| Formula | Symmetry | System | Functional | Remark | Result |
|---|---|---|---|---|---|
| the aqueous conversion of [Ce(CO3)(H2O)7]⁺ (capped square antiprismatic, doublet, ligand bound by 2 O) to [Ce(HCO3)(OH)(H2O)5]⁺ (capped trigonal prismatic, doublet, ligand bound by 1 O, protonated at O) | - | balanced by liquid water; ligand, in any protonation state: carbonate | PBE0-D3(BJ)/SMD//B3LYP-D4 with no outer waters | not checked against measurements | standard Gibbs energy change at 25 °C 13.2 kJ/mol |
| Si-H bond oxidation by Cl2 in water, with the Si(OSiH3)3-H cluster representing silicon's native oxide | - | one-step oxidation pathway at c_etchant = 1 M, model with 3 additional explicit H₂O | PBE0-D3(BJ)/SMD//B3LYP-D4 | this method missed its lab check | Gibbs energy of the reactant complex relative to the separated reactants (25 °C) 37.6 kJ/mol; Gibbs energy of the transition state relative to the separated reactants (Si-O forms, H-Cl forms, Si-H breaks, Cl-Cl breaks and H transfer, 25 °C) 62.5 kJ/mol; Gibbs energy of the product complex relative to the separated reactants (25 °C) -302.4 kJ/mol |
| β-Ga2O3 | No. 12 | magnesium–indium complex (Mg_Ga–In_Ga), charge +1, spin 1, on the Ga site with 6 O at a mean 2.00 Å and the Ga site with 6 O at a mean 2.00 Å, about C1 symmetry, nucleus: Ga with 4 O at 1.81 to 1.92 Å, 1.92 Å from the atom with the most spin | hybrid DFT (HSE06) | the isotropic part lacks core polarization | principal ⁶⁹Ga hyperfine value (smallest in size) -36.9 MHz; principal ⁶⁹Ga hyperfine value (middle in size) -39.2 MHz; principal ⁶⁹Ga hyperfine value (largest in size) -41.0 MHz |
| zinc-blende GaP | F-43m | Se on P's site, charge +1, atom: Ga with 3 P at 2.34 Å and 1 Se at 2.52 Å, 2.5 Å from the defect | r2SCAN ΔSCF | such values missed their lab check, which had only other elements; one k-point can split like atoms by about 0.3 eV | core-level Ga 2p binding-energy shift (relative to the perfect crystal) 0.62 eV; initial-state part of the Ga 2p shift (relative to the perfect crystal) 0.59 eV; final-state (screening) part of the Ga 2p shift (relative to the perfect crystal) 0.03 eV |
| TaN | P-6m2 | Rh migration by the interstitial mechanism | DFT (r2SCAN) | - | Bader charge of Rh (in the lowest state) -0.71 e; magnetic moment of Rh (in the lowest state) 0 μB; relaxation volume (in the lowest state) 22.8 Å³; shortest Rh-N distance (in the lowest state) 1.93 Å; shortest Rh-Ta distance (in the lowest state) 2.32 Å |
| hydroxylated rutile-SnO2(110) carrying 4.7 terminal OH nm⁻² and 4.7 bridging OH nm⁻² | - | reaction OH* + HCOOH → O2CH* + H2O (surface group's replacement), in-plane supercell area 1.29 nm² | transition-state theory on RPBE//r2SCAN+rVV10 | not checked against measurements; sensitive to the slab's thickness | log10 of the rate of crossing the barrier in s⁻¹ (from the gas at 1 Torr, per free site, 100 °C) -15.8; log10 of the rate of crossing the barrier in s⁻¹ (from the gas at 1 Torr, per free site, 200 °C) -12.4; log10 of the rate of crossing the barrier in s⁻¹ (from the gas at 1 Torr, per free site, 300 °C) -10.2; log10 of the rate of crossing the barrier in s⁻¹ (from the gas at 1 Torr, per free site, 400 °C) -8.6; log10 of the rate constant of crossing the barrier in s⁻¹ (from the adsorbed state, 100 °C) -6.2; log10 of the rate constant of crossing the barrier in s⁻¹ (from the adsorbed state, 200 °C) -2.3 |
| As on Al's site near the interface of Al2O3 on cation-terminated In0.5Ga0.5As(001) | - | 5.8 Å into the amorphous Al2O3 from interface 1, the upper cation-terminated (001) face of In0.5Ga0.5As against Al2O3, at a site bonded to 5 O | TASK | one site in one model; shallow levels aren't counted; includes a wider rearrangement of the stack | stable charge across the gap of In0.5Ga0.5As 0.00 e |
| oxygen-vacancy–fluorine complex near the interface of a-Al2O3-capped β-Ga2O3(-201) | - | 3.1 Å from interface 1 on the amorphous Al2O3 side | HISS | one site in one model; shallow levels aren't counted | stable charge across the gap of β-Ga2O3 1 e |
| AlN(10-10), with one OH on each top Al and one H on each top N | - | Cl atom (in Cl5Si2; bonded to Si; one of 5 alike) of the adsorbed product of the step O-H* + Si2Cl6 → O-Si(SiCl3)Cl2* + HCl (SiCl3 = trichlorosilyl), coverage 1.08 per nm² | PBEsol ΔSCF on r2SCAN+rVV10 geometries | its lab check passed, but had no case like this; the surface is metastable, as it has a lower form; the product may have lower forms | core-level Cl 2p3/2 binding energy (from the vacuum level of the adsorbate-free surface, calibrated to one measured line) 204.74 eV |
| perovskite-type SrHfO3 co-doped on the Hf sublattice with 1 Zn and 2 Nb per 8 formula units | - | most favorable arrangement found, cell and ions relaxed, space group P-1, referred to pseudo-cubic axes a ≤ b ≤ c | PBEsol on r2SCAN+rVV10 geometries | not checked against measurements | mean Born effective charge of Sr along a 2.53 e; mean Born effective charge of Sr along b 2.51 e; mean Born effective charge of Sr along c 2.55 e; mean Born effective charge of Zn along a 2.65 e; mean Born effective charge of Zn along b 2.95 e; mean Born effective charge of Zn along c 2.95 e |
| gas-phase ligand-exchange intermediate (reactants Ti(CH3)3I + Al(CH3)3, products Ti(CH3)4 + Al(CH3)2I) | - | multiplicity 1, old and new bonds coexisting, off-pathway | ωB97M-V//ωB97X-D3(BJ) | not checked against measurements | enthalpy at 298 K relative to the separated reactants -29.0 kJ/mol |
| reactant complex of the gas-phase ligand exchange BHCl2 + BH3 → BH2Cl + BH2Cl | - | singlet spin state | ωB97M-V//ωB97X-D3(BJ) | not checked against measurements | enthalpy at 298 K relative to the separated reactants -95.0 kJ/mol |
| O vacancy decorated with 2 H atoms in the interfacial region of SiO2 on GaN(1-100) | - | 0.7 Å from interface 1 on the amorphous SiO2 side | hybrid DFT (HSE06) | one site in one model; the passivant doesn't stay bonded at the defect | net spin moment (charge state +3) 1 μB; largest Hirshfeld spin of one atom, on Ga (charge state +3) 0.22 μB |
| (Ca, Ti)-codoped w-GaN with Ca on 8.33% and Ti on 8.33% of cation sites | - | (0001) layer, -2% biaxial strain, one quasi-random Ga40Ca4Ti4N48 structure, lowest polarization-inversion path found with no constraint on the path, 48 formula units | r2SCAN+rVV10 | not checked against measurements | switching barrier 102.3 meV per formula unit |
| rutile GeO2 | No. 136 | gold atom occupying a germanium lattice site, charge -1, spin 1, about D2h symmetry, nucleus: Au with 6 O at 2.07 to 2.08 Å, part of the defect and with the most spin | PBEsol on HSE06 geometries | - | net spin on the atom (in its Voronoi cell) 0.906 electrons |
| perovskite-type CaTiO3 co-doped on the Ti sublattice with 1 Zn and 2 Nb per 8 formula units | - | most favorable arrangement found, cell and ions relaxed, space group P1, referred to pseudo-cubic axes a ≤ b ≤ c | DFT (LDA) | not checked against measurements; the cell is polar, so this may be a frozen ferroelectric's response; includes local shifts around the defects | ionic polarization from formal charges 3.7 μC/cm² |
| Si at the fcc Cu Σ7(111) twist grain boundary | - | one solute per 1.16 nm² of boundary area | DFT (r2SCAN) | not checked against measurements | free-surface segregation energy from a substitutional site in bulk Cu (negative if bound) (solute at its most stable site on either fracture surface) -0.47 eV |
| one Br atom on free-standing monolayer h-BN with a four-atom hole (one N and its three neighbours) whose 6 rim atoms each carry one H | - | saddle-point configuration for penetration | r2SCAN+rVV10 | - | deformation energy of the sheet 1.04 eV; net spin moment 1 μB |
| a-In-Zn-O (cation ratio In:Zn = 1:1) | - | O atom (bonded to 2 In and 2 Zn; 3.23 Å from the defect) at an O vacancy with one H 4.2 Å away (charge +1; as H on metal; the missing O was bonded to 3 In and 1 Zn; the metals nearest to the vacant site are In at 2.0 Å, In at 2.3 Å, In at 2.5 Å, Zn at 2.6 Å and Zn at 2.6 Å) | HSE06 on r2SCAN geometries | such values missed their lab check; a learned potential made the glass | quadrupole coupling C_Q of ¹⁷O -2.22 MHz |
| SiHCl3* → SiCl3* + H* step on Si-terminated TaSi2(10-12) at a CH3 precoverage of 7.9 nm⁻² | - | slab cell with a surface area of 1.53 nm² | r2SCAN+rVV10//rev-vdW-DF2 | the same calculation in rev-vdW-DF2 missed its lab check on clean surfaces' barriers; the surface itself rearranges; the layer has a lower arrangement that the search missed; the barrier may be too low, as DFT didn't follow the whole path | activation barrier from the adsorbed reactant 1.20 eV |
| gaseous V(vinyl)4 | - | name: tetravinylvanadium | binary-encounter-Bethe (BEB) theory on Hartree-Fock orbitals with an ωB97M-V threshold | not checked against measurements | total electron-impact ionization cross section at 8 eV 0.0314 Å²; total electron-impact ionization cross section at 10 eV 0.160 Å²; total electron-impact ionization cross section at 12 eV 1.44 Å²; total electron-impact ionization cross section at 15 eV 4.16 Å²; total electron-impact ionization cross section at 20 eV 9.00 Å²; total electron-impact ionization cross section at 30 eV 16.2 Å² |
| N_O with added F near the a-SiO2/a-InGaZnO4 interface | - | 1.3 Å from interface 1 on the amorphous InGaZnO4 side | TASK | one site in one model; one charge is only metastable; the glass itself may hold the carrier; includes a wider rearrangement of the stack; an unsure charge correction; its depth differs with its charge; the same calculation in HSE06 missed its lab check | transition level above valence band of amorphous InGaZnO4 (+6/+4) -0.19 eV |
| a-InGaZnO4 cooled at a rate of 3 × 10¹² K/s | - | O atom (bonded to 2 In, 1 Ga and 1 Zn; 3.94 Å from the defect) at an O vacancy with one H 4.4 Å away (charge +1; as H on metal; the missing O was bonded to 2 Ga and 1 Zn; the metals nearest to the vacant site are Ga at 1.8 Å, Ga at 2.0 Å, Zn at 2.7 Å, Zn at 2.9 Å and Zn at 3.2 Å) | LAK on r2SCAN geometries | such values missed their lab check; a learned potential made the glass; the sign means little, as η is near 1 | quadrupole coupling C_Q of ¹⁷O -2.27 MHz |
| ZrO2 in space group Pca2₁ (No. 29) | - | (101)-oriented film under -1% epitaxial (biaxial) strain, coherent polarization switching through the tetragonal phase | r2SCAN+rVV10 | this method missed its lab check; real films switch at far lower fields | intrinsic coercive field from the path's steepest slope (forward) 11.0 MV/cm; intrinsic coercive field from the path's steepest slope (backward) 11.0 MV/cm |